1. KAsSe2 [C2/c]: r2SCAN+rVV10 calculated density 3.65 g/cm³, energy relative to the most stable decomposition products 29 meV atom⁻¹, cohesion energy 3.03 eV per atom
2. low-BaSi2O5: an optimally tuned hybrid (PBE-based, with a spin-orbit correction) calculated E_g^dir − E_g (optimally tuned hybrid) 0.17 eV
3. delafossite CuScO2 [R-3m], temperature: 300, grain: 20: Boltzmann equation in r2SCAN lattice thermal conductivity (κ_xx + κ_yy + κ_zz)/3 at 300 K (r2SCAN, BTE) 23.11 W/mK, lattice thermal conductivity along the least conductive direction at 300 K (BTE, r2SCAN) 19.44 W/mK, lattice thermal conductivity anisotropy ratio κ_max/κ_min at 300 K (BTE, r2SCAN) 1.57, r2SCAN Boltzmann-equation mean phonon linewidth relative to frequency at 300 K 1.6 %, coherence fraction κ_C/(κ_P + κ_C) at 300 K from r2SCAN BTE calculations 1 %, r2SCAN lattice thermal conductivity at 300 K for a grain size of 20 nm 7.4 W/mK
4. CaMn2As2 [I4/mmm]: r2SCAN maximum atomic magnetic moment μ_max 3.81 μ_B, saturation magnetisation μ_0M_s 0.00 T, energy by which FM order is favored over the best competing order -392.8 meV per magnetic atom
5. Ti4Mo2ZnGe [R3m]: r2SCAN calculated density 6.95 g/cm³, cohesion energy 4.50 eV per atom, Fermi-level density of states 0.887 per eV per atom
6. AlGe2Br4F3 [P-6m2]: rev-vdW-DF2 calculated density 3.81 g/cm³, Fermi-level density of states 0.077 per eV per atom
7. GaSn8Ge [I-4]: r2SCAN formation enthalpy 0.2 eV per atom
8. YTl2O [P4/nmm]: r2SCAN calculated electronic band gap 0.0 eV
9. NaPd2In [I4/mmm]: r2SCAN, at 300 K with vibrations vibrationally corrected r²SCAN volume at 300 K 17.39 Å³/atom
10. MgTeCl6 [R3], gap: G0W0, wavelength: 230, thickness: 500: r2SCAN with spin-orbit coupling, by independent particles and with the shift to G0W0's gap, where absorption reaches 1 per μm photon energy at which the absorption coefficient reaches 1 μm⁻¹ with spin-orbit coupling 4.66 eV
11. KCoTiO4 [P21/m]: the Bethe-Salpeter equation (on r2SCAN's bands) BSE-calculated electron–hole binding energy of the lowest-lying spin-singlet exciton 1.332 eV, splitting between the lowest singlet and the lowest bright exciton 811 meV, splitting between the lowest singlet and the first non-dark singlet 811 meV, total oscillator strength f_tot of the first bright exciton 0.31 per nm³, f_osc (first bright exciton, optimal polarization) 0.9 per nm³, E(S_1) − E(T_1) 635.3 meV
12. NaO2H [P21]: HSE06 calculated electronic band gap 5.1 eV